Simulation summary

Crystal  System  Method  Remark  Result
bare Ru(0001)  HfCl4 adsorbed on a full inhibitor layer of trichloro(propyl)silane (bound by Si(nPr)Cl3 → SiC3H7Cl* + 2 Cl*; 1.3 per nm²), 1.57 nm² cell, gas at 10 Pa  transition-state theory on r2SCAN+rVV10  not checked against measurements; the inhibitors move aside, over an unknown barrier; with estimated vibrations  log10(equilibrium coverage) of the molecularly adsorbed species at 250 °C, as a fraction of sites and with reactions neglected 0.0
gas-phase reaction BH2(OEt) → BH2(OH) + C2H4  -  ωB97M-V//PBE0-D3(BJ)  not checked against measurements  ΔH^‡(298 K), single step 264.6 kJ/mol; ΔG‡ (298 K, 1 bar), one step 263 kJ/mol; ΔG‡ (500 K, 1 bar), one step 261 kJ/mol; ΔG‡ (700 K, 1 bar), one step 259 kJ/mol